Calculations on a 2D sheet of manganese gallium sulfide (space group R3m, rhombohedral) (1-layer slab) with PBE+D3(BJ) yield a mean density of states in a window of roughly ±0.2 eV centred on E_F of 0.309 states/eV per atom, a spin polarization near E_F of 4.31 % and a largest on-site spin moment of 3.828 μ_B.
Calculations on the (010) surface of WMoGeSi3 (space group Amm2) (6.8 Å film) with DFT (PBEsol) yield a mean density of states in a window of roughly ±0.2 eV centred on E_F of 0.683 states/eV per atom.
Calculations on TaNbSe3 (space group P2_1/m, monoclinic) with DFT (PBE) yield a mean density of states in a window of roughly ±0.2 eV centred on E_F of 0.446 states/eV per atom.
Calculations on the (001) surface of beta-tin Si (space group I41/amd) (4.6 Å film) with DFT (r2SCAN) yield a mean density of states in a window of roughly ±0.2 eV centred on E_F of 0.388 states/eV per atom.
With PBE+D3(BJ), we obtain for the Na2Au3(100) surface (space group Immm, orthorhombic) (7.1 Å thick layer) a mean density of states in a window of roughly ±0.2 eV centred on E_F of 0.376 states/eV per atom.
With DFT (LDA), we obtain for FeSe (space group P4/nmm) (remark: doubtful) a mean density of states in a window of roughly ±0.2 eV centred on E_F of 0.755 states/eV per atom and an average electron speed at the Fermi level of 2.546 10⁵ m/s.
With WC, we obtain for a (001) surface slab of titanium disilicide (t ≈ 7 Å, outermost Si atoms replaced with V) a mean density of states in a window of roughly ±0.2 eV centred on E_F of 1.216 states/eV per atom, a spin polarization near E_F of -12.39 % and a largest on-site spin moment of 1.032 μ_B.
Calculations on the (001) surface of FeTi2S4 (space group C2/m) (5.0 Å film) with DFT (r2SCAN) (remark: doubtful) yield a mean density of states in a window of roughly ±0.2 eV centred on E_F of 0.589 states/eV per atom.
Calculations on Ga3PAsSb (space group P3m1) with r2SCAN+D3(BJ) yield a mean density of states in a window of roughly ±0.2 eV centred on E_F of 0.012 states/eV per atom.
With DFT (PBEsol), we obtain for the MnCoSi(100) surface (space group Pnma, orthorhombic) (5.6 Å thick layer) a mean density of states in a window of roughly ±0.2 eV centred on E_F of 0.615 states/eV per atom, a spin polarization near E_F of -19.86 % and a largest on-site spin moment of 3.212 μ_B.
With DFT (LDA), we obtain for the (101) surface of Zr2Fe (space group I4/mcm) (8.3 Å film) a mean density of states in a window of roughly ±0.2 eV centred on E_F of 1.282 states/eV per atom.
Calculations on the diiron trisulfide(0001) surface (space group R-3c, rhombohedral) (6.9 Å thick layer) with DFT (PBE) (remark: doubtful) yield a mean density of states in a window of roughly ±0.2 eV centred on E_F of 1.278 states/eV per atom.
With DFT (PBE), we obtain for a (001) surface slab of niobium monoboride (~8 Å thick) (remark: doubtful) a mean density of states in a window of roughly ±0.2 eV centred on E_F of 0.293 states/eV per atom.
Calculations on a 2D sheet of iron dichloride (space group R-3m, rhombohedral) (3-layer slab) with DFT (PBE) yield a mean density of states in a window of roughly ±0.2 eV centred on E_F of 0.745 states/eV per atom, a spin polarization near E_F of -100 % and a largest on-site spin moment of 3.434 μ_B.
With DFT (LDA), we obtain for a 2D sheet of TiSnSe4 (space group P2/m, monoclinic) (2-layer slab) a mean density of states in a window of roughly ±0.2 eV centred on E_F of 0.229 states/eV per atom.
With DFT (r2SCAN), we obtain for La2Sb (space group I4/mmm) a mean density of states in a window of roughly ±0.2 eV centred on E_F of 1.220 states/eV per atom.